Calculated properties

- low-cristobalite SiO₂(101) (single-silanol coverage: 4.9 nm⁻²), band of the Si-O stretch of OH bonded to Si (mixed with the bend of OH bonded to Si; motion of the slab's own bonds; 5 modes per cell) at the reacting site before the step O-H* + RuCp2 → O-Ru(C5H5)* + CpH, 1.6 nm² cell: rev-vdW-DF2 (remark: such values missed their lab check in r2SCAN+rVV10) harmonic wavenumber (intensity-weighted mean) 894 cm-1